{"compound": "Ti-In compound Ti3In", "space_group": "Pmmn", "method": "LDA (VWN)", "remark": "doubtful: it includes the strain energy of another functional's geometry", "relative energy E_rel (reference: Pm-3m structure) [meV atom⁻¹]": 2.74}
{"compound": "Zr-Rh-Sn compound Zr6RhSn", "space_group": "Pm-3", "method": "PET-OMat-S (machine-learned potential)", "Voigt–Reuss–Hill shear modulus [GPa]": 16.58, "Hill Young's modulus E_H [GPa]": 47.25, "C11 [GPa]": 189.6, "C12 [GPa]": 62.07, "C44 [GPa]": 3.47, "Poisson's ratio (Hill)": 0.425}
{"compound": "RbNaHgF6", "space_group": "P312", "system": "on the lattice of CsNaHgF6", "method": "DFT (PBEsol)", "lowest zone-center optical phonon frequency (negative if imaginary) [cm⁻¹]": -44.05}
{"compound": "TbSF", "space_group": "P4/nmm", "method": "PBEsol+SOC", "magnetic moment [μB per atom]": 2.0}
{"compound": "Hf-Nb compound HfNb3", "space_group": "P4/mmm", "method": "PET-OMAD-S (machine-learned potential)", "enthalpy of formation [eV atom⁻¹]": 0.1}
{"compound": "zirconium indium nitride Zr2InN", "space_group": "R3m", "method": "DFT (PBEsol)", "density of states N(E) averaged over approximately E_F ± 0.2 eV [states/eV per atom]": 0.450, "mean magnitude of the group velocity on the Fermi surface [10⁵ m/s]": 3.774, "Voigt–Reuss–Hill shear modulus [GPa]": 85.15, "Hill Young's modulus E_H [GPa]": 213.1, "C11 [GPa]": 258.6, "C12 [GPa]": 72.23}
{"compound": "Ni-In compound Ni2In3", "space_group": "P-3m1", "system": "+1.6% uniaxial deformation along [11-20]", "method": "HSE06 hybrid DFT", "remark": "without LO-TO splitting", "highest-frequency Γ mode without LO–TO splitting [cm⁻¹]": 213}
{"compound": "Sc5BN6", "space_group": "P2/m", "method": "r2SCAN meta-GGA", "volume [A^3/atom]": 11}
{"compound": "zinc blende ZnSe", "method": "DFT (PBEsol)", "ω_max(Γ) of the simulation cell [cm⁻¹]": 213.6}
{"compound": "PbSc2SnO6", "space_group": "R3", "method": "r2SCAN meta-GGA", "C13 [GPa]": 94.94, "C33 [GPa]": 205.4, "C44 [GPa]": 57.43, "Poisson's ratio (Hill)": 0.318, "speed of sound (longitudinal, polycrystalline) [km/s]": 6.002, "polycrystalline transverse sound velocity [km/s]": 3.104}
{"compound": "ordered Ga0.5Al0.5As0.5Sb0.5", "space_group": "P3m1", "method": "PET-OMAD-S (machine-learned potential)", "volume [A^3/atom]": 26}
{"compound": "ruthenium aluminum silicide Ru6AlSi", "space_group": "P4/mmm", "method": "DFT (PBEsol)", "enthalpy of formation [eV atom⁻¹]": 0.0}
{"compound": "ordered Sr0.5Ca0.5Sc2O4", "space_group": "F-43m", "system": "(110) biaxial strain, ε_∥ = +2.25%, ε_⊥ = 0", "method": "r2SCAN meta-GGA", "lowest zone-center optical phonon frequency (negative if imaginary) [cm⁻¹]": 149.2}
{"compound": "LiBiOSe", "space_group": "P4/nmm", "system": "(001) biaxial strain, ε_∥ = -2.25%, ε_⊥ = 0", "method": "r2SCAN meta-GGA", "strain energy [meV atom⁻¹]": 11.40, "mean in-plane stress σ_∥ (positive = tensile) [GPa]": -4.813}
{"compound": "Pd-Ag-Cu compound Pd3AgCu2", "space_group": "P4/mmm", "method": "PET-OMAD-S (machine-learned potential)", "enthalpy of formation [eV atom⁻¹]": -0.1}
{"compound": "ordered Cs0.5K0.5HS", "space_group": "Pm", "method": "HISS", "theoretical lowest direct bandgap [eV]": 4.605}
{"compound": "WNb2AlC2", "space_group": "P3m1", "method": "TM", "remark": "doubtful: it includes the strain energy of another functional's geometry", "enthalpy of formation [eV atom⁻¹]": -0.4}
{"compound": "CdHgZn2Se4", "space_group": "Cm", "system": "+2% uniaxial strain along [100]", "method": "MS2", "theoretical lowest direct bandgap [eV]": 0.567}
{"compound": "WGe5C6", "space_group": "C222", "method": "v2-sregTM", "density of states N(E) averaged over approximately E_F ± 0.4 eV [states/eV per atom]": 0.328}
{"compound": "Sn2PtS6", "space_group": "C2/m", "method": "revPBE0+SOC", "theoretical energy gap [eV]": 2.3}
{"compound": "CaF2-type platinum dialuminide", "system": "+2.4% uniaxial deformation along [111]", "method": "r2SCAN meta-GGA", "density of states N(E) averaged over approximately E_F ± 0.2 eV [states/eV per atom]": 0.379, "mean magnitude of the group velocity on the Fermi surface [10⁵ m/s]": 10.24, "strain energy [meV atom⁻¹]": 4.233, "longitudinal stress in uniaxial tension (+) or compression (−) [GPa]": 3.073}
{"compound": "CaBe2PAs", "space_group": "I4mm", "method": "r2SCAN meta-GGA", "theoretical lowest direct bandgap [eV]": 1.078}
{"compound": "Ga2AlAsSb2", "space_group": "I-4m2", "system": "-2% uniaxial deformation along [110]", "method": "PET-OMat-S (machine-learned potential)", "remark": "without LO-TO splitting", "highest-frequency Γ mode without LO–TO splitting [cm⁻¹]": 244}
{"compound": "cadmium mercury sulfide CdHg2S3", "space_group": "Cc", "method": "r2SCAN meta-GGA", "conduction-band effective mass [mₑ]": 0.05}